Computed values

## aqueous cleavage of the Si-H bond of Si-H on the dimer of a nine-atom cage cut from Si(100) and capped with H (a cluster model of silicon) by OH⁻ with N(CH3)4⁺, 3 further explicit waters, etchant at 1 mol/L, its parts already together, associative path
r²SCAN-D4/SMD//B3LYP-D4 results
remark: this method missed its lab check
effective activation Gibbs energy at 25 °C (maximum rise above the lowest preceding minimum, reactants included): 52.8 kJ/mol
log10(k$_{Eyring}$/s⁻¹) per bond at 25 °C with 1 mol/L pre-associated etchant: 3.5

## Si-N bond breaking by H2O (NH$_{3}$-assisted, aqueous, Si3N4 cluster model Si(NHSiH$_{3}$)$_{2}$(NH$_{2}$)-NHSiH$_{3}$), 3 further explicit waters, etchant at 1 mol/L, associative path
ωB97M-V/SMD//B3LYP-D4 results
remark: this method missed its lab check; ωB97M-V's Si-N barriers are far below those from measured etch rates
effective activation Gibbs energy at 25 °C (maximum rise above the lowest preceding minimum, reactants included): 69.9 kJ/mol
log10 of the Eyring rate constant per bond (s⁻¹) at 25 °C and 1 M etchant: 0.5
log10 k$_{Eyring}$ (second order, per bond, k in L mol⁻¹ s⁻¹, dilute limit, 25 °C): 0.5

## Si-O scission by HF$_{2}$⁻(aq) in Si(C$_{2}$H$_{5}$)(CH$_{3}$)$_{2}$-OSiH$_{3}$ (silylated oxide/low-k cluster model), 3 further explicit waters, etchant at 1 mol/L, an alternative to the lowest path found, direct path with no adduct
PBE0-D3(BJ)/SMD//B3LYP-D4 results
remark: this method missed its lab check
effective activation Gibbs energy at 25 °C (maximum rise above the lowest preceding minimum, reactants included): 100.0 kJ/mol

## rupture of the silicon–oxygen bond of the low-k organosilicate model compound Si(CH$_{3}$)F$_{2}$-OSiH$_{3}$ by the F⁻ anion in an aqueous medium, 3 further explicit waters, etchant at 1 mol/L, associative path
r²SCAN-D4/SMD//B3LYP-D4 results
remark: this method missed its lab check; rough, as its top isn't a saddle
effective activation Gibbs energy at 25 °C (maximum rise above the lowest preceding minimum, reactants included): 65.7 kJ/mol
log10 of the Eyring rate constant per bond (s⁻¹) at 25 °C and 1 M etchant: 1.3

## aqueous-phase scission of the germanium–silicon bond in Ge(SiH$_{3}$)(OH)$_{2}$-SiH$_{3}$ (a molecular model for SiGe) by HF, 4 further explicit waters, etchant at 1 mol/L, direct path with no adduct
PBE0-D3(BJ)/SMD//B3LYP-D4 results
remark: this method missed its lab check; ωB97M-V's barriers for Ge and SiGe are far above those from measured etch rates
effective activation Gibbs energy at 25 °C (maximum rise above the lowest preceding minimum, reactants included): 144.9 kJ/mol
log10 of the Eyring rate constant per bond (s⁻¹) at 25 °C and 1 M etchant: -12.6

## splitting of Si(CH$_{3}$)(OH)$_{2}$–OSiH$_{3}$ (a cluster mimicking low-k organosilica) at the Si–O bond by OH⁻ under aqueous conditions, 1 further explicit water, etchant at 1 mol/L, associative path
r²SCAN-D4/SMD//B3LYP-D4 results
remark: this method missed its lab check; with so few waters the barrier may be far off
effective activation Gibbs energy at 25 °C (maximum rise above the lowest preceding minimum, reactants included): 54.4 kJ/mol
log10 of the Eyring rate constant per bond (s⁻¹) at 25 °C and 1 M etchant: 3.3

## the aqueous cleavage of the Si-Si bond of Si(SiH3)2F-SiH3 (a cluster model of silicon) by F⁻ with NH4⁺, 3 further explicit waters, etchant at 1 mol/L, its parts already together, associative path
LC-ωPBE-D3(BJ)/SMD//B3LYP-D4 results
remark: this method missed its lab check; B3LYP-D4 and ωB97M-V disagree, so the saddle may be misplaced
effective activation Gibbs energy at 25 °C (maximum rise above the lowest preceding minimum, reactants included): 94.9 kJ/mol
log10(k$_{Eyring}$/s⁻¹) per bond at 25 °C with 1 mol/L pre-associated etchant: -3.8

## aqueous-phase oxidation of the silicon–germanium bond in SiH(GeH$_{3}$)(OH)-GeH$_{3}$ (a model cluster for SiGe) using H$_{2}$O$_{2}$ as the oxidant along with HF, 3 further explicit waters, etchant at 1 mol/L, its parts already together, multistep oxidation
ωB97M-V/C-PCM//B3LYP-D4 results
remark: this method missed its lab check; ωB97M-V's barriers for Ge and SiGe are far above those from measured etch rates
effective activation Gibbs energy at 25 °C (maximum rise above the lowest preceding minimum, reactants included): 80.6 kJ/mol
log10(k$_{Eyring}$/s⁻¹) per bond at 25 °C with 1 mol/L pre-associated etchant: -1.3

## the aqueous cleavage of the Sn-O bond of Sn(OH)3-OSn(OH)3 (a cluster model of SnO2) by H3PO4, no further explicit waters, etchant at 1 mol/L, an alternative to the lowest path found, a path on which the metal first binds the new group
PBE0-D3(BJ)/SMD//B3LYP-D4 results
remark: this method missed its lab check; the metal has fewer neighbors than in many solids, so may react far more easily than its film; the metal may hold too few waters; ωB97M-V's barriers on metals are below measured ones; forms with a further bridge, which can be much lower, were left out
effective activation Gibbs energy at 25 °C (maximum rise above the lowest preceding minimum, reactants included): 44.4 kJ/mol

## the aqueous cleavage of the Si-O bond of SiF3-OSi(OH)3 (a cluster model of SiO2) by OH⁻, no further explicit waters, etchant at 1 mol/L, associative path
LC-ωPBE-D3(BJ)/SMD//B3LYP-D4 results
remark: this method missed its lab check; with so few waters the barrier may be far off
effective activation Gibbs energy at 25 °C (maximum rise above the lowest preceding minimum, reactants included): 91.8 kJ/mol
log10 of the Eyring rate constant per bond (s⁻¹) at 25 °C and 1 M etchant: -3.3

## the aqueous oxidation of the Si-Si bond of SiH2(SiH3)-SiH3 (a cluster model of silicon) by HO2⁻, 2 further explicit waters, etchant at 1 mol/L, multistep oxidation
ωB97M-V/C-PCM//B3LYP-D4 results
remark: this method missed its lab check
effective activation Gibbs energy at 25 °C (maximum rise above the lowest preceding minimum, reactants included): 46.5 kJ/mol
log10 of the Eyring rate constant per bond (s⁻¹) at 25 °C and 1 M etchant: 4.6

## the aqueous cleavage of the V-O bond of VO(OH)2-OVO(OH)2 (a cluster model of V2O5) by HF2⁻, 3 further explicit waters, etchant at 1 mol/L, a path on which the metal first binds the new group
ωB97M-V/SMD//B3LYP-D4 results
remark: this method missed its lab check; the metal has fewer neighbors than in many solids, so may react far more easily than its film; the metal may hold too few waters; ωB97M-V's barriers on metals are below measured ones; forms with a further bridge, which can be much lower, were left out
effective activation Gibbs energy at 25 °C (maximum rise above the lowest preceding minimum, reactants included): 28.6 kJ/mol
log10 of the Eyring rate constant per bond (s⁻¹) at 25 °C and 1 M etchant: 7.8

## aqueous-phase F⁻ + SiF$_{3}$-SiF$_{3}$ step cleaving the Si-Si bond (cluster representation of silicon), 3 further explicit waters, etchant at 1 mol/L, associative path
ωB97M-V/C-PCM//B3LYP-D4 results
remark: this method missed its lab check
effective activation Gibbs energy at 25 °C (maximum rise above the lowest preceding minimum, reactants included): 46.2 kJ/mol
log10 of the Eyring rate constant per bond (s⁻¹) at 25 °C and 1 M etchant: 4.7

## acid-promoted hydrolysis of the Si–C linkage in SiF$_{3}$–CH$_{2}$CH$_{2}$SiH$_{3}$ (model compound for SiC or SiCO) with aqueous H$_{3}$O⁺, 3 further explicit waters, etchant at 1 mol/L, associative path
PBE0-D3(BJ)/SMD//B3LYP-D4 results
remark: this method missed its lab check; probably too high, as the hydronium must stay beside the bond
effective activation Gibbs energy at 25 °C (maximum rise above the lowest preceding minimum, reactants included): 175.3 kJ/mol
log10 of the Eyring rate constant per bond (s⁻¹) at 25 °C and 1 M etchant: -17.9

## oxidation of the Si–Ge bond in the SiGe cluster model SiH$_{2}$(GeH$_{3}$)-GeH$_{3}$ by Cl$_{2}$ in aqueous solution, 3 further explicit waters, etchant at 1 mol/L, one-step oxidation
LC-ωPBE-D3(BJ)/SMD//B3LYP-D4 results
remark: this method missed its lab check; ωB97M-V's barriers for Ge and SiGe are far above those from measured etch rates
effective activation Gibbs energy at 25 °C (maximum rise above the lowest preceding minimum, reactants included): 120.6 kJ/mol
log10 of the Eyring rate constant per bond (s⁻¹) at 25 °C and 1 M etchant: -8.3

## aqueous-phase scission of the germanium–oxygen bond in Ge(SiH$_{3}$)$_{3}$-OH (a molecular model for SiGe) by H$_{3}$PO$_{4}$, 3 further explicit waters, etchant at 1 mol/L, an alternative to the lowest path found, associative path
r²SCAN-D4/SMD//B3LYP-D4 results
remark: this method missed its lab check; rough, as a constrained structure stands in for a saddle
effective activation Gibbs energy at 25 °C (maximum rise above the lowest preceding minimum, reactants included): 46.6 kJ/mol